According to r²SCAN, intermetallic TaCr2 (Fd-3m) (uniaxially strained by +1% along [111]) has a lattice parameter along the a axis of 6.902 Å, a calculated density of 11.52 g/cm3, an average nearest-neighbor distance ⟨d_NN⟩ of 2.573 Å, a shortest bond length from Ta to its first coordination sphere of 2.850 Å, a distance from tantalum to the furthest atom in its first coordination sphere of 3.011 Å and an average strain perpendicular to the loading direction of -0.330 %. Experiment gives unstrained TaCr2 (C14, P63/mmc) a density of 11.2 g/cm³. Experiment gives unstrained TaCr2 (MgCu2 type (C15), Fd-3m) a = 6.961 Å (low-temperature form, X-ray diffraction).
At the HISS level, In2SnSTe2 (P3m1) (remark: without LO-TO splitting) shows a maximum zone-center phonon frequency (no LO-TO splitting) of 192 1/cm.